Calculated properties

With r²SCAN with semicore states, we obtain for the 36 Ga atoms in amorphous indium gallium zinc oxide with an atomic ratio of In:Ga:Zn = 2:3:1 (pristine, quenched model 1) (remark: such values missed their lab check; a learned potential made the glass) a mean absolute ⁷¹Ga quadrupolar coupling constant C_Q over all sites of 17.5 MHz, a mean gallium-71 quadrupolar coupling magnitude C_Q for the 27 atoms with 4 oxygen nearest neighbours of 17.8 MHz and a mean gallium-71 quadrupolar coupling magnitude C_Q for the 9 atoms with 5 oxygen nearest neighbours of 16.6 MHz.

Calculations on an O atom (bonded to 2 Si at 1.62 to 1.72 Å with an angle of 144°; 3.4 Å from the defect's centre; 1.2 Å into the amorphous SiO2 from the Si/SiO2 interface at the channel's lower face) at a Si dangling bond (backed by three Si) (charge -1; 0.2 Å into the Si from the Si/SiO2 interface at the channel's lower face) in a stack of HfO2/N-incorporated SiO2 on (001) silicon with HSE06 ΔSCF (remark: atoms' shifts narrowly missed their lab check; one small model of the interface) yield an O 1s core-level shift relative to the same atom in the defect-free structure of -0.52 eV.

Calculations on the gas-phase reaction TeClBr → TeCl + Br with CCSD(T)//PBE0-D3(BJ) (remark: spin-orbit coupling is treated only roughly) yield an enthalpy of bond dissociation at 298 K of 198.3 kJ/mol.

With harmonic transition-state theory on rev-vdW-DF2, we obtain for the reaction SiF3I(a) → SiF2I(a) + F(a) on δ-Ni2Si(100), Ni termination, b < a < c axis convention (remark: this method missed its lab check on barriers; a bond is so stretched that an adsorbate may be little more than its pieces; DFT didn't follow the whole path) a base-10 logarithm of the per-site reverse rate constant in s⁻¹ at 300 °C and unit coverages of -1.6.

With transition-state theory on r²SCAN+rVV10, we obtain for the reaction Ru(EtCp)2 → Ru(EtCp)* + EtCp* (Ru(EtCp)2 = bis(ethylcyclopentadienyl)ruthenium) on bare W(110) slab (A = 1.13 nm², P = 10 Pa) (remark: this method missed its lab check on sticking probabilities; a higher saddle may lie on the way; crowded by its periodic images; the adsorbed molecule has a nearly broken bond; with estimated vibrations) a log10 of the forward prefactor in s⁻¹ at 250 °C, with the adsorbed state as the initial state of 13.3 and a log10[k(250 °C)/s⁻¹] for the adsorbed precursor state reacting of 4.5.

With DFT (r2SCAN), we obtain for interstitial H in a non-crystalline In-Ga-Zn mixed oxide (In:Ga:Zn = 3:2:1 by moles of metal) (defect charge +1, hydroxyl bridging Ga and In via its O, with bonds of 1.93 and 2.23 Å respectively, H to next O 1.75 Å) (remark: a learned potential made the glass; this method's wavenumbers just missed their lab check) a harmonic O–H stretch wavenumber of 3292 cm⁻¹, a d(O–H) of 0.987 Å and a Bader charge on H of 0.61 e.

With r²SCAN+rVV10 + SOC, we obtain for adjacent W and S vacancies in a freestanding 2H-WS2 monolayer (remark: such values missed their lab check) an E(+1/0) - E_VBM of -0.42 eV, an E_CBM - E(+1/0) of 2.13 eV, a CTL (+1/0) w.r.t. vacuum of -6.14 eV, an E(0/-1) - E_VBM of 1.03 eV, an E_CBM - E(0/-1) of 0.68 eV and a CTL (0/-1) w.r.t. vacuum of -4.69 eV.

With r²SCAN+rVV10, we obtain for Al_5/θ-TaN(0001):NH (1 ML, on the next N sites) (most stable configuration found, no reaction with the surface) (remark: this method missed its lab check; rests on an intact structure that is metastable against reacting with the surface; the program warned about an electronic state; the slab's magnetism may be an artefact; an idealized termination) an energy to remove one atom from the cluster as an isolated adatom of -0.73 eV.

With DFT-PBEsol, we obtain for Hf0.5Zr0.5O2 (polar orthorhombic Pca2₁) doped with Ba on 3.12% of the cation sublattice and charge-balanced by vacancies on 1.56% of O sites ((001) film, +3% biaxial strain, one Zr16Hf15BaO63 SQS) (remark: not checked against measurements) an average clamped static dielectric constant of 30.3, a low-frequency dielectric constant along the growth direction at constant strain of 31.8, a mean high-frequency relative permittivity of 5.26, a static dielectric constant along the long a axis at fixed strain of 23.6, an ε_b at fixed strain (static) of 35.5 and a polar-axis (c) static dielectric constant, strain-clamped of 31.8.

With rev-vdW-DF2, we obtain for CO(ads) on O-precovered Rh(111) with an O areal density of 9.9 × 10^14 cm⁻² (slab area 1.01 × 10⁻¹⁴ cm² per cell) (remark: the layer rearranges into a higher form than its reference, and a lower one may exist; the search may have missed a lower arrangement of the layer) an adsorbate net charge from Bader charge analysis of -0.02 e, a Δφ on adsorption of -0.05 eV and a highest harmonic vibrational frequency of the adsorbate of 2035 cm⁻¹.

With DFT-PBEsol, we obtain for antipolar orthorhombic (Pbca) HfO2 co-doped with 12.5 cat.% Y and 12.5 cat.% Nb (fully relaxed Hf24Y4Nb4O64 supercell, one special quasi-random structure) (remark: not checked against measurements) an energy relative to the polar orthorhombic Pca2_1 phase of -12.0 meV per formula unit.

With harmonic transition-state theory on optB88-vdW//rev-vdW-DF2, we obtain for the reaction OH* → H* + O* on Co/Si-terminated CoSi(100) precovered with 15.4 Si per nm² (slab area 1.17 × 10⁻¹⁴ cm² per cell) (remark: the same calculation in rev-vdW-DF2 missed its lab check on clean surfaces' barriers; the surface itself rearranges; the layer rearranges into a higher form than its reference, and a lower one may exist; the barrier may be too high, as the path starts above the reactants' lowest state) a base-10 logarithm of the per-site reverse rate constant in s⁻¹ at 300 °C and unit coverages of -2.8.

Calculations on the calcium–xenon neutral-atom pair in isolation (state: lowest found, ratio: interaction energy / unscreened nuclear repulsion energy) with scalar-relativistic r²SCAN (remark: not checked against measurements) yield a screening function at r = 3.25 Å of 5.82e-05, a screening function at r = 3.5 Å of 3.89e-05, a screening function at r = 3.75 Å of 2.57e-05, a screening function at r = 4 Å of 1.61e-05 and a screening function at r = 4.4 Å of 5.87e-06.

Calculations on As replacing Si at the coincidence interface between Si-terminated CoSi2(111) and Si-terminated 3C-SiC(111) (interfacial solute density of one atom per 1.10 nm², 9:13 surface cells in coincidence at 13.9°, SiC side strained by 1.5% and 1.5%) with DFT (r2SCAN) (remark: this method missed its lab check; an idealized interface, with no sites tried inside the SiC; includes a transfer of charge that parted faces wouldn't have) yield a change in Griffith work of interfacial separation per solute atom (Rice-Wang, negative if embrittling), solute on the SiC fracture surface of -0.62 eV and a ΔW_sep/A, solute on the SiC fracture surface of -0.09 J m-2.

Calculations on the first intermediate in the aqueous oxidation of the Si-Ge bond of SiH(GeH3)(OH)-GeH3 (a cluster model of SiGe) by peracetic acid (3 further explicit waters, etchant at 1 mol/L, multistep oxidation; at this point: adduct) with ωB97M-V/SMD//B3LYP-D4 yield a Wiberg bond index of the Si–Ge bond to the leaving group of 0.87, a partial charge on the central Si from IAO population analysis of 0.87 e and a q_IAO(leaving Ge) of 0.15 e.

Calculations on a F_{O} center in bixbyite indium(III) oxide (space group Ia-3) (chemical potentials referenced to the elemental phases) with hybrid DFT (HSE06) (remark: not checked against measurements) yield a formation energy with the Fermi level at midgap of -2.36 eV, a favoured charge state with the Fermi energy at the middle of the band gap of 1 e and an E_form at the VBM (q = +1) of -3.66 eV.